Calculated properties

Crystal & Symmetry & Theory & Shear modulus [GPa] & Young's modulus [GPa] & expt. \\
\hline
Ti$_4$ScC$_5$ & I4/m & DFT (r2SCAN) & 161 & 393 & - \\
V$_2$NiO$_6$ & C2/c & r²SCAN+U & 36 & 92 & - \\
Zn$_2$Ag$_7$Pd$_2$Ru$_4$Ge$_3$ & P4/mmm & DFT-PBEsol & 59 & 157 & - \\
Be$_4$Sc$_2$C$_5$ & C2/m & DFT (r2SCAN) & 122 & 283 & - \\
ZrN & R$\bar{3}$m & r²SCAN+rVV10 & 166 & 411 & ZrN (cubic rocksalt, Fm-3m): shear modulus 157 GPa; ZrN (fcc, Fm-3m): Young's modulus 510 GPa \\
Al$_2$K$_8$O$_7$ & P2$_1$/c & DFT (r2SCAN) & 17 & 46 & - \\
ZnCdAs$_4$ & Pc & DFT (r2SCAN) & 28 & 72 & - \\
WYB$_4$ & Cmmm & DFT (r2SCAN) & 204 & 471 & - \\
Li$_2$CuVSe$_2$S$_2$ & No. 35 & DFT (r2SCAN) & 9 & 24 & - \\
W$_6$BeO$_{12}$ & R$\bar{3}$ & DFT (r2SCAN) & 90 & 225 & - \\
Zr$_2$N & P4$_2$/mnm & DFT (r2SCAN) & 77 & 202 & - \\
δ-Mn$_2$GeO$_4$ & - & r²SCAN+U & 73 & 194 & - \\
Ni$_3$Co & P$\bar{6}$m2 & DFT (r2SCAN) & 97 & 253 & - \\
Hf2BeB & Amm2 & DFT-PBEsol & 113 & 271 & - \\
CsNbTe2 & P63/mmc & r²SCAN+rVV10 & 31 & 75 & - \\
BiSn$_2$In & Pmmn & r²SCAN+rVV10 & 25 & 64 & - \\